Computed values

Compound; System; Method; Remark; Harmonic Gibbs free energy of adsorption at 10 Pa and 200 °C [eV]; Harmonic Gibbs free energy of adsorption at 10 Pa and 300 °C [eV]; Harmonic Gibbs free energy of adsorption at 10 Pa and 400 °C [eV]
SiF3N(CH3)2* on Si-terminated TiSi2(021) (C49 phase, cell with a < c < b); -; optB88-vdW//rev-vdW-DF2; the same calculation in rev-vdW-DF2 missed its lab check on binding energies; 0.68; 0.94; 1.19
NHNH adsorbed on the Hf/N-terminated HfN(100) surface; -; RPBE//rev-vdW-DF2; "the same calculation in rev-vdW-DF2 missed its lab check on binding energies; the program warned about an electronic state"; -1.16; -0.91; -0.66
SiBr(CH3)3 on Mo(110); -; rev-vdW-DF2; this method missed its lab check on binding energies; 0.37; 0.61; 0.85
atomic F adsorbed on Si-terminated tetragonal MoSi2(112); -; r2SCAN+rVV10//rev-vdW-DF2; the same calculation in rev-vdW-DF2 missed its lab check on binding energies; -4.53; -4.32; -4.11
EtCpH adsorbed on Si-terminated NiSi2(111); EtCpH: 1-ethylcyclopentadiene; rev-vdW-DF2; this method missed its lab check on binding energies; 0.01; 0.31; 0.60
HCl on Cu(111); -; optB88-vdW//rev-vdW-DF2; the same calculation in rev-vdW-DF2 missed its lab check on binding energies; 0.68; 0.86; 1.03
AlF2I adsorbed on Al-terminated Al3Ti(110); -; r2SCAN+rVV10//rev-vdW-DF2; the same calculation in rev-vdW-DF2 missed its lab check on binding energies; -1.14; -0.87; -0.60
CH2CHCCH on Ru(10-15); -; r2SCAN+rVV10//rev-vdW-DF2; the same calculation in rev-vdW-DF2 missed its lab check on binding energies; -3.19; -2.89; -2.59
Ti(CH3)2Cp2 adsorbed on Si-terminated TiSi(210) (axes b < c < a); -; optB88-vdW//rev-vdW-DF2; the same calculation in rev-vdW-DF2 missed its lab check on binding energies; 0.19; 0.46; 0.74
Al(N(CH3)2)(CH3)2 adsorbed on Al-terminated γ-TiAl(110); -; rev-vdW-DF2; "this method missed its lab check on binding energies; some starts fell apart, so it may be short-lived"; -0.21; 0.10; 0.41
C2H6 adsorbate on the silicon-terminated (112) face of tetragonal-phase WSi2; -; optB88-vdW//rev-vdW-DF2; the same calculation in rev-vdW-DF2 missed its lab check on binding energies; 0.66; 0.85; 1.03
adsorbed C2H2 on Al-terminated Al3Ta(110); -; r2SCAN+rVV10//rev-vdW-DF2; the same calculation in rev-vdW-DF2 missed its lab check on binding energies; -0.62; -0.36; -0.11
SiCl3N(C(CH3)(NCH3))(CH3) adsorbed on Co/Si-terminated CoSi(100); -; rev-vdW-DF2; "this method missed its lab check on binding energies; a lower, chelated state may have been missed"; 0.28; 0.60; 0.91
chd adsorbed on Mo/N-terminated β-Mo2N(001); chd: 1,3-cyclohexadiene; r2SCAN+rVV10//rev-vdW-DF2; the same calculation in rev-vdW-DF2 missed its lab check on binding energies; -1.65; -1.36; -1.07
CH3NCH2 adsorbed on the Al-terminated θ-CuAl2(001) surface; -; optB88-vdW//rev-vdW-DF2; the same calculation in rev-vdW-DF2 missed its lab check on binding energies; -1.08; -0.80; -0.52
Ru(tmm)(CO)3 adsorbed on Al-terminated RuAl(100); tmm: trimethylenemethane; r2SCAN+rVV10//rev-vdW-DF2; the same calculation in rev-vdW-DF2 missed its lab check on binding energies; -0.18; 0.11; 0.39